r2SCAN+D3(BJ)-ATM run on WPd₁₂Sn₃ in #123, neutral vacant Pd site (site 3 of 5), 32 atoms per supercell, pure elements as reference finished: defect formation enthalpy ΔH_f = 1.4 eV
SevenNet-0 (machine-learned potential) run on (001)-oriented TaMoB surface in #63, film 6.3 angstroms in thickness finished: surface energy per unit area = 2.8 J/m2
DFT (r2SCAN) run on CaMnFeSi₂ in #119 finished: E_f = -0.4 eV/atom
r2SCAN+SOC run on BaPdP in P213, neutral Ba vacancy, 24-atom cell, from the pure elements (remark: doubtful: it includes the strain energy of another functional's geometry) finished: defect formation enthalpy ΔH_f = 3.1 eV
vdW-DF2 run on (010)-oriented double perovskite In₂MnNiO₆ surface, film 10.6 angstroms in thickness (remark: doubtful: it includes the strain energy of another functional's geometry) finished: surface energy per unit area = 1.2 J/m2
PET-OMat-S (machine-learned potential) run on Ca2Ni4InSi3 in P-4m2, neutral Si vacancy (4-fold site), 30-atom cell, from the pure elements finished: defect formation enthalpy ΔH_f = 1.2 eV
DFT (r2SCAN) run on InGa₃N₂Sb₂ in #160 finished: lattice constant a = 3.837 Å, lattice parameter c = 38.75 Å
HSEsol run on HgHI in #1, 2D sheet, 1-layer (remark: doubtful) finished: hole effective mass (harmonic mean over directions) = 3.071 m0